Calculated properties

bare W(110) slab, HfI4 adsorbed on a full inhibitor layer of aniline (bound by aniline → C6H6N* + ½ H2; 2.0 per nm²), less one molecule per cell,, in-plane cell area 1.48 nm²; r2SCAN+rVV10; shortest distance from the molecule's I to the surface's W: 2.83 Å; shortest distance from the molecule's Hf to the surface's W: 2.71 Å; height of the precursor's Hf above the undisturbed layer's top heavy atom: 0.0 Å; net Bader charge of the adsorbed molecule: -0.63 e